With HSE06, we obtain for Sr substituting for La (SrLa) in Mg9LaY2 [R-3m, no. 166] (on 1 of 4 sublattice sites) a substitutional energy of 0.22 eV.
With r2SCAN, we obtain for the neutral vanadium vacancy (Vac_V) (next to 8 V) in V2Ru [P-3m1, no. 164] (supercell of 36 atoms) a mean outward relaxation of the nearest neighbours around the defect of -0.042 Å and a largest displacement magnitude among host-lattice atoms of 0.049 Å.
Calculations on CdI2-type SiS2 [P-3m1] with HSE12 yield a theoretical largest E_g near the Fermi energy of 2.514 eV and a theoretical HOMO-LUMO energy gap ΔE_HL of 2.514 eV.
With r2SCAN+D3(BJ)-ATM, we obtain for Cd substituting for Zn (CdZn) in ZnTiSiO5 [Cc, no. 9] (on 1 of 4 sublattice sites) a theoretical largest E_g near the Fermi energy of 3.260 eV and a theoretical HOMO-LUMO energy gap ΔE_HL of 3.260 eV.
With HSE12s, we obtain for the neutral W vacancy (Vac_W) (next to 5 S and 1 Se) in ordered WVS3.5Se0.5 [Cm, no. 8] (supercell of 24 atoms) a net spin magnetisation per cell of 4.426 μ_B and a largest on-site spin moment of 1.203 μ_B.
Calculations on the neutral Ga vacancy (VGa) (next to 6 Hf and 8 Pd) in HfPd3Ga2 [P-3m1, no. 164] (supercell of 36 atoms) with r2SCAN+SOC yield an electronic density of states near the Fermi level (within about 0.4 eV) of 0.418 states/eV per atom.
With SCAN0, we obtain for the neutral Cd vacancy (VCd) (site 3 of 3) in ordered Cd0.75Zn0.25Te [Pm, no. 6] (supercell of 32 atoms) (remark: doubtful) a net spin magnetisation per cell of 2 μ_B and a largest on-site spin moment of 0.304 μ_B.
Calculations on the neutral Zn vacancy (VZn) (4-fold site) in Sr2Zn3Ga5 [P-4m2, no. 115] (supercell of 30 atoms) with PBEsol yield an electronic density of states near the Fermi level (within about 0.4 eV) of 0.348 states/eV per atom.
Calculations on BaGaAl (100) [P4/nmm, no. 129] (film thickness 4.4 Å) with N12-SX (remark: doubtful: it includes the strain energy of another functional's geometry) yield a surface energy per unit area of 0.80 J/m².
Calculations on FeIn3 [P4_2/mnm, no. 136] with TM yield a median optical transition energy of 2.101 eV.
Calculations on SrMgSn (001) [Pnma, no. 62] (film thickness 13.1 Å) with PBEsol yield a surface energy per unit area of 0.76 J/m².
Calculations on the (110) surface of BaGeP2 [I-42d] (20.3 Å film) with r2SCAN+SOC yield an electron affinity (EA) of 2.87 eV.
With HSE06, we obtain for As substituting for S (AsS) (next to 1 Re and 2 W) in a sheet of TaWReS6 (on 1 of 30 sublattice sites) a theoretical largest E_g near the Fermi energy of 1.706 eV and a theoretical HOMO-LUMO energy gap ΔE_HL of 0.000 eV.
With EV93, we obtain for Mg substituting for Mn in L12 MnNi3 [Pm-3m] (25% Mg) an electronic density of states near the Fermi level (within about 0.4 eV) of 0.983 states/eV per atom, a spin polarization ratio near the Fermi energy of -7.74 %, a net spin magnetisation per cell of 15.78 μ_B and a largest on-site spin moment of 3.249 μ_B.
Calculations on SnZnSSe [R3m, no. 160] with rev-vdW-DF2 yield a mean atomic volume of 26.1 Å³ per atom.
Calculations on I substituting for Te (ITe) (site 1 of 4) in HfZr2Se2Te4 [P1, no. 1] (on 1 of 16 sublattice sites) with PET-MAD-S 1.6 (machine-learned potential) (remark: doubtful: it includes the strain energy of another functional's geometry) yield a substitutional energy of -0.49 eV.